Pt(111) with adsorbed CNH / RPBE//rev-vdW-DF2 (remark: the same calculation in rev-vdW-DF2 missed its lab check) / formation energy w.r.t. CH₄(g) + NH₃(g) + H₂(g): 2.22 eV
α-SnO in P4/nmm, Nb on Sn's site / r2SCAN+rVV10 (remark: the spin is unsure) / unpaired electron count at charge +2: 1 / local magnetic moment on the Nb atom in charge state +2, within its PAW sphere: 0.53 μB
initially bare bixbyite In2O3(111), after replacing 5.1 O per nm² by 2 Br each, 1.78 nm² cell / RPBE//r2SCAN+rVV10 (remark: a rebuilt layer, which a real surface needn't reach) / vacuum level shift relative to the unmodified surface, referenced to the electrostatic potential deep in the slab: 1.73 eV
(112) surface of tetragonal (P42/nmc) Hf0.5Zr0.5O2, indexed on the primitive cell, bare, lowest termination found / r2SCAN+rVV10 (remark: not checked against measurements) / surface energy: 1.94 J/m²
Ti in P63/mmc, B trapped at a vacancy, vacancies in equilibrium, under 1 bar each of B2H6 and H2, if no compound forms / DFT (r2SCAN) (remark: not checked against measurements; beyond the dilute limit, so only a formal value) / log10 of the boron solubility (atoms per host atom) at 400 °C: 0.7 / log10 of the boron solubility (atoms per host atom) at 800 °C: 3.0
hexagonal GaN, vacant gallium site (Va_Ga), net spin 3 μB at charge 0 and 2 μB at charge -1 / HISS (remark: the spin is unsure) / mass-weighted atomic displacement between the relaxed 0 and -1 charge states: 1.81 amu^½ Å / maximum ionic displacement between the 0 and -1 charge states: 0.12 Å
CO⁺ + CH₃⁻ channel in the electron-impact ion-pair dissociation of gas-phase CH₃CO, parent molecule: acetyl radical / PBE0-D3(BJ)//ωB97X-D3(BJ) (remark: not checked against measurements) / E_th (thermochemical, 0 K): 14.82 eV
o-phase Hf₀.₅Zr₀.₅O₂(100) on an amorphous SiO₂ layer, Si atom (bonded to 4 O at 1.56 to 1.82 Å; 2.8 Å from the defect's centre; 4.6 Å into the amorphous SiO2 from the interface) at an O vacancy (charge +2; 3.3 Å into the amorphous SiO2 from the interface) in a stack / PBEsol ΔSCF on HSE06 geometries (remark: atoms' shifts narrowly missed their lab check; one small model of the interface; the alloy is an ordered stand-in; the frozen core made Si's shifts 12% too large in test molecules) / E_B − ⟨E_B⟩ for Si 2p (average taken inside the amorphous SiO₂ without the defect): 1.78 eV / initial-state term of the Si 2p XPS chemical shift, measured from the mean peak position within the amorphous SiO₂ layer of the model without the defect: 1.92 eV / final-state contribution to the Si 2p core-level shift relative to the mean line inside defect-free amorphous SiO₂: -0.14 eV